Ca2N2H (space group #15) / rVV10 (remark: doubtful: it includes the strain energy of another functional's geometry) / formation energy per atom -0.73 eV/atom
PtSi4C4Sn (space group #156), under biaxial strain of +1.5% in the (11-20) plane, other dimensions fixed / DFT (PBEsol) / electronic density of states near the Fermi level (within about 0.2 eV) 0.153 states/eV per atom / E(ε) − E(0) 7.802 meV per atom / mean in-plane stress (negative in compression) 6.484 GPa